Calculated properties

Within r²SCAN-D4//rev-vdW-DF2, the sublimation Al2(C11H21N3Si2)2(Me)2(s) → Al2(C11H21N3Si2)2(Me)2(g) (C11H21N3Si2 has SMILES C[Si](C)(C)N=c1cccc([N-][Si](C)(C)C)[n-]1) (molecular solid, space group: P21/c, formula units per primitive cell: 4) (remark: the same calculation in rev-vdW-DF2 missed its lab check on differences between like compounds) is found to have a magnitude of the static lattice energy (vibrations neglected) of 139.4 kJ mol⁻¹, an estimated sublimation enthalpy ΔH_sub at 298 K (static ΔE_sub − 2RT) of 134.4 kJ mol⁻¹ and a D4 dispersion contribution to the static sublimation energy of 109.0 kJ mol⁻¹.
Within HSE06 ΔSCF on r²SCAN geometries, an O atom (neighbours Ga at 1.86 Å (which has 3 O), In at 2.06 Å (5 O), In at 2.21 Å (5 O); 2.45 Å from the defect) at an O vacancy holding one H (charge -1; as H on metal; the missing O was bonded to 2 In and 2 Ga; nearest metals Ga at 1.8 Å, In at 2.3 Å, In at 2.6 Å, Ga at 3.4 Å and Ga at 3.5 Å) in amorphous indium gallium oxide with an atomic In:Ga ratio of 3:1 (remark: not checked against measurements; a learned potential made the glass; the structure isn't a minimum in HSE06; it may ionize in a larger cell; metals trap two of the electrons, and in HSE06 such forms are almost never as stable as charge +1; includes a lasting rearrangement of the glass; without the cell's charged background, about 0.2 eV higher per unit of positive charge) is found to have an O 1s core-level binding energy shift relative to the O average in the defect-free film of -0.22 eV.
Within transition-state theory on r²SCAN+rVV10, the reaction SiH3(NiPr2) → SiH3* + NiPr2* (dissociative adsorption) on InAs(110) clean surface (slab model with a 1.57 nm² lateral cell) (remark: this method missed its lab check on barriers; a lower path may exist) is found to have a log10(k/s⁻¹) from the adsorbed state at 100 °C of -6.4, a log10(k/s⁻¹) from the adsorbed state at 200 °C of -2.4, a log10(k/s⁻¹) from the adsorbed state at 300 °C of 0.1 and a log10(k/s⁻¹) from the adsorbed state at 400 °C of 1.9.
A tantalum dopant on a zirconium site in monoclinic ZrO₂ (charge 0, spin 1/2, about C1 symmetry, nucleus: Zr with 7 O at 2.06 to 2.27 Å, 3.47 Å from the atom with the most spin) was studied in HSE06 (remark: not checked against measurements), where its ⁹¹Zr quadrupole coupling constant CQ equals -23.7 MHz and its nuclear quadrupole coupling asymmetry η equals 0.25.
Within transition-state theory on rev-vdW-DF2//r²SCAN+rVV10, the etch step (*O)3Si(OCH3) + HF(g) → (*O)3SiF + CH3OH(g) (HF replacing OCH3) on α-cristobalite SiO₂(101) with 4.9 OCH₃ per 100 Å² (simulation box with 1.63 nm² in-plane area) (remark: r2SCAN+rVV10 missed its lab check on barriers) is found to have a log10(r/s⁻¹) for barrier crossing per vacant site from the gas at 1 Torr and 25 °C of -9.5, a log10(r/s⁻¹) for barrier crossing per vacant site from the gas at 1 Torr and 250 °C of -4.6, a log10(r/s⁻¹) for barrier crossing per vacant site from the gas at 1 Torr and 600 °C of -1.9, a log10(k/s⁻¹) for barrier crossing from the adsorbed state at 25 °C of -6.7, a log10(k/s⁻¹) for barrier crossing from the adsorbed state at 250 °C of 1.3 and a log10(k/s⁻¹) for barrier crossing from the adsorbed state at 600 °C of 5.5.
Within HSE06, C on O's site next to Ta on Hf's site in HfZrO4 (Pc) (an ordered alloy, in its lowest form at each charge) (remark: not checked against measurements) is found to have a relaxation volume for q = -1, EF at the VBM of 2.9 Å3, a relaxation volume ΔV_rel of the -1 charge state, Fermi energy at the conduction band edge of 1.1 Å3, a ∂E^f/∂ε_biax, (001) plane, tensile ε > 0, q = -1, EF = VBM of -30 meV/% and a strain derivative of the defect formation energy under uniaxial tension along [100], charge state -1, Fermi level at the VBM of 7 meV/%.
Within r²SCAN, an unsupported 4.91-nm-thick nanosheet with (110) faces, made of Mo (No. 229) (thickness of 22 atomic planes) is found to have a N(EF) of 0.593 states/(eV atom).
Within r²SCAN+rVV10, a surface O atom (bonded to 3 Al, and to Si of the adsorbate; 2.6 Å below the adsorbate-free surface's top heavy atom) beside the adsorbed product of the step O-H* + SiH2(NEt2)2 → O-SiH2(NEt2)* + HNEt2 on α-Al₂O₃(0001) with mixed termination after chlorination, 5.1 terminal Cl and 5.1 bridging OH per square nanometre (adsorbed at an areal density of 0.73/nm²) (remark: the product may have lower forms) is found to have a smallest bond length d(O–Al) of 1.82 angstrom, a longest O–Al bond of 2.19 angstrom and an O–Si bond length to the adsorbate of 1.92 angstrom.
Substitutional zinc neighboring the sodium interstitial in diamond cubic Si (charge 0, spin 1/2, about Cs symmetry, nucleus: Si with 4 Si at 2.35 to 2.36 Å, 3.75 Å from the atom with the most spin, mean of 2 alike) was studied in DD-PBE0 on HSE06 geometries (remark: probably depends on the cell's size; the isotropic part lacks core polarization), where its isotropic HFCC of ²⁹Si equals -12.0 MHz and its silicon-29 dipolar hyperfine coupling constant (A∥ − A_iso)/2 equals -4.77 MHz.
An O atom (bonded to 1 In and 2 Ga; 2.82 Å from the defect) at an O vacancy (charge +2; the missing O was bonded to 1 In, 1 Ga and 1 Zn; nearest metals Ga at 1.9 Å, Zn at 2.1 Å, In at 3.0 Å, In at 3.1 Å and In at 3.4 Å) in a-In–Ga–Zn–O with cation ratio In:Ga:Zn = 1:2:1 was studied in HSE06 on r²SCAN geometries (remark: such values missed their lab check; a learned potential made the glass; the structure isn't a minimum in HSE06; includes a lasting rearrangement of the glass), where its C_Q(¹⁷O) equals 6.02 MHz.
F on O's site in Si2N2O (Cmc21) (net spin 1 μB at charge 0 and 0 μB at charge -1, in a metastable form at charge 0) was studied in HISS (remark: one charge is never the lowest (negative U); it has rearranged away from the named sites; one vibration describes it poorly; such values missed their lab check), where its Huang-Rhys parameter for charge state 0, from the relaxed geometry of charge state -1 equals 97, its effective phonon frequency ħΩ for charge state 0 in the 0/-1 configuration coordinate diagram equals 23 meV, its Huang-Rhys parameter for charge state -1, from the relaxed geometry of charge state 0 equals 79, its effective phonon frequency ħΩ for charge state -1 in the 0/-1 configuration coordinate diagram equals 40 meV and its emission FWHM at 0 K for hole capture in charge state -1 equals 0.62 eV.
Within B3LYP-D4/C-PCM, the third transition state in the aqueous cleavage of the Si-O bond of Si(OSiH3)3-OH (a cluster model of SiO2) by water (helped by F⁻) (3 further explicit waters, etchant at 1 mol/L, associative path; at this point: Si-O breaks) is found to have a length of the Si–O bond to the leaving group of 2.237 angstrom and a magnitude of the imaginary vibrational frequency of 89 1/cm.
Within PBE0-D3(BJ)/SMD//B3LYP-D4, the Si–N bond-breaking reaction of Si(NH₂)₂(OH)-N(SiH₃)₂ (a cluster representing silicon nitride) with F⁻ and NH₄⁺ in water (3 additional explicit water molecules, 1 M preassociated etchant, associative pathway) (remark: this method missed its lab check; probably overstates the barrier, as another protonated group would leave first; ωB97M-V's Si-N barriers are far below those from measured etch rates) is found to have a Gibbs free energy barrier at 25 °C (largest rise from the reactants or any preceding minimum) of 68.0 kJ mol⁻¹ and a log10(k_Eyring/s⁻¹) per bond at 25 °C with 1 mol/L pre-associated etchant of 0.9.
The V_Os–P complex in OsAl intermetallic (No. 221) (P with 7 Os and 4 Al neighbors, one Al leaving its site to form the antisite Al_Os) was studied in RPBE on rescaled r²SCAN geometries (remark: not checked against measurements), where its binding energy of interstitial phosphorus to the vacancy excluding ZPE (positive for attraction) equals 4.36 eV and its vacancy trap binding energy for the phosphorus interstitial (attraction positive, r2SCAN ZPVE included) equals 4.40 eV.
gaseous Rh(NH2)Cl2 was studied in r²SCAN-D4//ωB97X-D3(BJ), where its singlet–triplet gap (ES − ET) equals 7.9 kJ mol⁻¹.
A rhenium dopant on a gallium site in wurtzite GaN (charge +3, spin 1/2, about Cs symmetry, nucleus: Ga with 4 N at 1.91 to 2.05 Å, 3.28 Å from the atom with the most spin, mean of 4 alike) was studied in PBEsol on HSE06 geometries, where its CQ(⁶⁹Ga) equals 37.8 MHz and its atomic spin population (Voronoi partitioning) equals 0.013 electrons.